Calculated properties

DFT-PBEsol gives Nb$_{5}$Ag$_{3}$ in No. 35 an average volume per atom of 17.1 A^3/atom.
GAM predicts that Zr$_{7}$In in No. 65 (P = 3 GPa) has an average volume per atom of 22.7 A^3/atom.
rev-vdW-DF2 predicts that MoPt$_{3}$S$_{8}$ in No. 12 has an average volume per atom of 18.5 A^3/atom.
HISS predicts that BaNi$_{2}$Ge in No. 194 has an average volume per atom of 20.1 A^3/atom.
DFT-PBEsol gives Ca$_{2}$Pd$_{6}$Ga in No. 12 (uniaxially strained by +1% along [100]) an average volume per atom of 17.7 A^3/atom.
r2SCAN+SOC predicts that CaBeNH in No. 156 has an average volume per atom of 10.2 A^3/atom.
SevenNet-l3i5+D3(BJ) (machine-learned potential) predicts that Ag$_{5}$PO$_{4}$F$_{2}$ in No. 38 (uniaxially strained by +3% along [100]) has an average volume per atom of 13.9 A^3/atom.
DFT-r2SCAN predicts that La$_{3}$Li$_{2}$Sn$_{2}$ in No. 71 has an average volume per atom of 29.7 A^3/atom.